DFT results

compound  system  theory  remark  harmonic wavenumber [cm-1]
SiO<sub>2</sub>(101) (α-cristobalite, 4.9 single silanols/nm²)  band of the antisymmetric Hf-O stretch of O bonded to C and Hf (one mode per cell) at the reacting site after the step O-Hf(OMe)3* → O-HfH(OMe)2* + H2C=O (earlier: Hf(OMe)4 monomer binds at O-H and loses OMe as MeOH), 1.6 nm² cell  rev-vdW-DF2  such values missed their lab check in r2SCAN+rVV10; the product may have lower forms; less sure, as it couples to atoms that were held  450
β-Si3N4(10-10) with 4.5 NH2 and 4.5 NH per nm²  band of the wag of NH2 bonded to Hf and Si (mixed with the symmetric N-C stretch of CH3 bonded to N; one mode per cell) at the reacting site after the step N-H* + Hf(NMe2)4 → N-Hf(NMe2)3* + HNMe2, 1.3 nm² cell  r²SCAN+rVV10  such values missed their lab check in r2SCAN+rVV10; the product may have lower forms  982
amorphous InGaZnO<sub>4</sub> with a surface OH density of 6.9 nm⁻²  band of the Ga-O stretch of O bonded to Ga and W (one mode per cell) at the reacting site before the step O-H* + O-WF5* → (O)2WF4* + HF (earlier: WF6 binds at O-H and loses F as HF), 1.2 nm² cell  DFT (PBEsol)  such values missed their lab check in r2SCAN+rVV10; one small patch, and a learned potential made the glass; less sure, as it couples to atoms that were held  444
Si(100)-(2×1), with one H on each dimer atom  band of the symmetric N-C stretch of CH2 bonded to C and N (mixed with the antisymmetric Hf-N stretch of N bonded to two C and Hf; skeletal bend at N bonded to two C and Hf; the lower in wavenumber of 2 such; one mode per cell) at the reacting site after the step Si-H* + Hf(NEt2)4 → Si-Hf(NEt2)3* + HNEt2, 1.2 nm² cell  rev-vdW-DF2  the product may have lower forms  552